- LaFeCN (space group P4/nmm), Mn substituting for Fe, 1 in 8: r2SCAN lattice constant a 3.622 angstrom, unit-cell parameter c 7.678 angstrom, mean distance between the dopant and its 4 nearest neighbours 2.185 angstrom, relative change in volume per atom 3.313 %
- NbW2Mo3 (space group Cmmm), (010) surface, 19.0 Å film: HISS work function φ 3.69 eV
- Sc2HfPd3Ge3 (space group Amm2, No. 38): PBEsol D(E) averaged from about 0.2 eV below to about 0.2 eV above EF 0.630 states/eV per atom, arithmetic mean of the Voigt and Reuss shear moduli 56.36 GPa, E_VRH 149.8 GPa, Voigt-Reuss-Hill Poisson ratio ν_VRH 0.329, isotropic aggregate VP 4.979 km/s, aggregate shear-wave velocity VS 2.512 km/s
- NbMo3S8, 2D slab: r²SCAN+rVV10 work function φ 6.10 eV
- AgHg2InSe4 (space group I-42m): LDA calculated ε(lowest unoccupied) − ε(highest occupied) 0.000 eV
- Mo2S3Te (space group P2/m), neutral S interstitial, 24-atom cell: rVV10 (remark: doubtful: the cell, or its vacuum, may be too small for this result) calculated ε(lowest unoccupied) − ε(highest occupied) 0.000 eV
- Ru3B(110) surface (space group Cmcm, No. 63), slab thickness = 13.3 Å: r²SCAN+D3(BJ)-ATM+SOC (remark: doubtful: it includes the strain energy of another functional's geometry) E_surf 3.79 J/m^2
- Ga6Al2N5As3 (space group P1, No. 1), point defect Vac_Al^× (next to 2 N), relative to the pure elements, supercell of 32 atoms: r2SCAN E_form 2.62 eV